formula, system, method, remark, result
"NH2/OH/NH-terminated amorphous Si2N2O (1.7, 3.4 and 3.4 groups/nm², respectively)", "reaction N-H* + Ru(EtCp)2 → N-Ru(EtCp)* + EtCpH (Ru(EtCp)2 = bis(ethylcyclopentadienyl)ruthenium), 1.18 nm² cell", HSE06-D3(BJ)//r²SCAN+rVV10, r2SCAN+rVV10 missed its lab check on barriers; its edge-sharing tetrahedra may be unusually reactive; one patch of a glass that a learned potential made; the slab has a lower form, E_a from the adsorbed state 2.45 eV; apparent activation energy relative to the separated reactants 1.40 eV
"SiO2 (amorphous, OH surface density 4.1/nm²)", "etch step (*O)Si(OH)3 + H2O(g) → *OH + Si(OH)4(g) (H2O breaking the last Si-O back bond, with a neighbouring group of the surface as the proton's relay; once the site has reacted with 2 H2O), at the Si that starts bonded to O at 1.62, O at 1.63, O at 1.63 and O at 1.63 Å, whose 1.63 Å bond breaks, 1.45 nm² cell", RPBE//r²SCAN+rVV10, "r2SCAN+rVV10 missed its lab check on barriers; one patch of a glass that a learned potential made; one site of one small amorphous model; the surface is metastable, as it has a lower form", energy barrier from the adsorbed reactants to the transition state 1.79 eV; E_TS (relative to separated reactants) 1.43 eV; reverse activation energy relative to the adsorbed products 1.48 eV
(0001) face of beta-Si3N4 carrying 6.0 NH2 and 6.0 NH groups per square nanometer, "etch step (*N)2(*NH)Si(OCH3) + HF(g) + H2O(g) → (*N)2SiF(OCH3)···*NH2 + H2O(g) (HF adding across the Si-N back bond (to *NH), with H2O as the proton's relay), 1.50 nm² cell", HSE06-D3(BJ)//r²SCAN+rVV10 with a CCSD(T) cluster correction, r2SCAN+rVV10 missed its lab check on barriers, "energy barrier from the adsorbed reactants to the transition state 1.26 eV; E_TS (relative to separated reactants) 0.12 eV; energy barrier for the reverse reaction, starting from an intermediate 0.50 eV; largest forward energy span between any two states of the reaction profile, including desorption 1.52 eV"
uncovered amorphous InGaZnO4 surface, "etch step (*Cl)(*O)2ZnCl → the surface without it + ZnCl2(g) (ZnCl2 leaving; once the site has reacted with 2 HCl), 1.16 nm² cell", rev-vdW-DF2//r²SCAN+rVV10, not checked against measurements; one patch of a glass that a learned potential made; the products lie above the transition state; the saddle covers only part of the step, kinetic barrier 0.06 eV
"Si0.5Ge0.5(100)-(2×1), with one H on each dimer atom", "etch step (*Ge)2(*SiH)GeH + H2O(g) → (*Ge)2GeH(OH) + *SiH2 (H2O breaking the Ge-Si dimer bond), 1.22 nm² cell", rev-vdW-DF2//r²SCAN+rVV10, r2SCAN+rVV10 missed its lab check on barriers; one random arrangement of the alloy, "intrinsic activation energy (relative to the adsorbed reactant) 1.37 eV; E_TS relative to the separated reactants 1.17 eV; reverse barrier 1.23 eV; overall activation energy, taken as the largest climb from any state to a later one 1.37 eV"
H-terminated Ge(100)-(2×1) (one H per dimer atom), "etch step (*Ge)2(*GeH)GeF + H2O(g) → (*Ge)(*GeH)GeF(OH) + *GeH (H2O breaking the Ge-Ge back bond), 1.28 nm² cell", HSE06-D3(BJ)//r²SCAN+rVV10, r2SCAN+rVV10 missed its lab check on barriers, energy barrier from the adsorbed reactants to the transition state 1.76 eV; E_TS (relative to separated reactants) 1.35 eV; reverse barrier 0.87 eV
otherwise H-terminated GaN(0001) under +1.5% in-plane strain, "reaction CH3* + H* → CH4(g) (recombinative desorption) at two neighbouring top atoms (Ga-CH3 and Ga-H), H on three top atoms in four, 1.08 nm² cell", RPBE//r²SCAN+rVV10, r2SCAN+rVV10 missed its lab check on barriers, ΔE‡ 2.37 eV; reverse activation energy from the adsorbed products 0.78 eV
otherwise H-covered Si(001)-2×1, "reaction NH3(g) → NH2* + H* (dissociative adsorption) at the two atoms of one dimer (bare Si and bare Si), 2.36 nm² cell", HSE06-D3(BJ)//r²SCAN+rVV10 with a CCSD(T) cluster correction, r2SCAN+rVV10 missed its lab check on barriers, activation barrier from the adsorbed state 0.99 eV; TS energy vs. separated reactants -0.36 eV; reverse barrier 2.02 eV
"4H-polytype SiC, (0001) surface with bilayer steps, remaining dangling bonds terminated by H", "reaction PH2* → PH* + H* (decomposition of an adsorbed fragment; the group's H moves to a surface C atom that is two bonds from its site) at two neighbouring atoms of a step's edge (C-PH2 and bare C), 2.62 nm² cell", RPBE//r²SCAN+rVV10, r2SCAN+rVV10 missed its lab check on barriers, activation barrier relative to the start of the reaction pathway 0.49 eV; reverse barrier 1.49 eV
uncovered MgO (100) crystal face, "etch step F2(g) → F (on 1 Mg and 1 O) + F (on 1 Mg) (F2 breaking its F-F bond), 1.41 nm² cell", r²SCAN+rVV10, not checked against measurements; no saddle was found, E_a from the start of the path 0.00 eV
InP(110) at zero adsorbate coverage, "etch step *In + *PH2 + HCl(g) → *In-Cl + PH3(g) (HCl turning PH2 into PH3; once the site has reacted with 2 HCl), 1.47 nm² cell", ωB97M-V//r²SCAN+rVV10, not checked against measurements; a higher saddle may lie on the way; the barrier may be largely the molecule's release from another site; the reference surface relaxed to a lower form, intrinsic activation energy (relative to the adsorbed reactant) 0.65 eV; E_TS relative to the separated reactants 0.15 eV; reverse activation energy from the adsorbed products 0.45 eV
amorphous HfO2 with 6.7 OH per 100 Å² of surface, "reaction C6H5S* + H2O → PhSH + OH* at a full inhibitor layer of benzenethiol (bound by PhSH + OH* → C6H5S* + H2O; 4.2 per nm²), 1.19 nm² cell", r²SCAN+rVV10, this method missed its lab check on layers' densities and losses; a higher saddle may lie on the way; an unconfirmed saddle; one patch of a glass that a learned potential made; the top comes before the co-reactant splits, E_a from the adsorbed state 1.27 eV; apparent activation energy relative to the separated reactants 0.15 eV
bare Pt(111) surface, "reaction Mo(MeCp)(CO)2(NO) → C8H6MoNO3* + H* (by C-H scission; Mo(MeCp)(CO)2(NO) = dicarbonyl(methylcyclopentadienyl)(nitrosyl)molybdenum), 1.07 nm² cell", rev-vdW-DF2//r²SCAN+rVV10, r2SCAN+rVV10 missed its lab check on barriers; its electronic state is in doubt, E_a from the adsorbed state 0.82 eV; apparent activation energy relative to the separated reactants -1.89 eV
"H/In0.25Ga0.75N(0001), with the reaction site excluded from the H coverage", "reaction NH2* + H* → NH3(g) (recombinative desorption) at two neighbouring top atoms (Ga-NH2 and Ga-H), H on three top atoms in four, 1.11 nm² cell", RPBE//r²SCAN+rVV10, r2SCAN+rVV10 missed its lab check on barriers; one random arrangement of the alloy, "ΔE‡ 1.22 eV; reverse activation energy from the adsorbed products 0.56 eV; maximum uphill energy along the full pathway through desorption, from any state to any later one 1.67 eV"
bare Ru(0001) surface, "reaction Hf(OtBu)4 → Hf(OtBu)3* + OtBu* (Hf(OtBu)4 = tetrakis(tert-butoxo)hafnium), 1.57 nm² cell", r²SCAN+rVV10, this method missed its lab check on barriers; a lower path may exist; crowded by its periodic images; the saddle may be that of another motion, E_a from the adsorbed state 0.46 eV; apparent activation energy relative to the separated reactants -2.44 eV
fluorinated hexagonal wurtzite (P6_3mc) ZnO(10-10) with 11.9 F/nm², "ligand transfer F* + SnCl4 → Cl* + SnFCl3, which hands Cl to a top Zn atom (originally bonded to 4 F and 1 O), 1.34 nm² cell", r²SCAN+rVV10, "this method missed its lab check on barriers; a higher saddle may lie on the way; much of the barrier may be the way back from a partly reacted state; the surface is metastable, as it has a lower form", "intrinsic activation energy (relative to the adsorbed reactant) 0.59 eV; E_TS relative to the separated reactants -0.51 eV; reverse activation energy from the adsorbed products 0.85 eV; effective activation energy E_a,eff (largest uphill climb from any state to a later one, desorption included) 1.10 eV"